Calculated properties

r2SCAN predicts that monoclinic IrNi₃B₂ in C2/m has a calculated electronic band gap of 0.00 eV.
optB88-vdW gives monoclinic VSeSH in Pm a volume of 14.7 Å³/atom.
HSE06 gives Zn replacing Ga (Zn_Ga) in tetragonal PdNiGa in P4/nmm (1 in every 8 substituted) a density of states N(E) averaged over approximately EF ± 0.4 eV of 0.384 states/eV per atom.
r2SCAN predicts that cubic Ce₄S₅O₃ in P4̄3m (remark: doubtful: the cell and its end members may not have kept one structure) has a formation energy referenced to the Fm3̄m phases of CeO₂ and CeS₂ of 390.3 meV per atom.